Simulation summary

## elementary step CH$_{3}$C(CH)CHC(CH)CH$_{3}$* + O* → CH$_{3}$C(C)CHC(CH)CH$_{3}$* + OH* on Ru(10$\bar{1}$5)
rev-vdW-DF2 results
remark: this method missed its lab check
ΔE‡ from the separately adsorbed reactants: 1.01 eV

## elementary step MoO$_{2}$Cl$_{2}$* + Al* → MoO$_{2}$Cl* + AlCl* on Mo(321)
rev-vdW-DF2 results
remark: this method missed its lab check; the barrier may be too low, as DFT didn't follow the whole path
ΔE‡ from the separately adsorbed reactants: 0.64 eV

## reaction RhCl(PF3)2* + H* → Rh(PF3)2* + HCl* on Rh(111) precovered with 12.7 H per nm², slab cell with a surface area of 1.57 nm²
rev-vdW-DF2 results
remark: this method missed its lab check on clean surfaces' barriers
ΔE‡ from the separately adsorbed reactants: 1.24 eV

## elementary step CCH$_{2}$CHC* + O* → CCHCHC* + OH* on Ir(111)
rev-vdW-DF2 results
remark: this method missed its lab check
ΔE‡ from the separately adsorbed reactants: 1.51 eV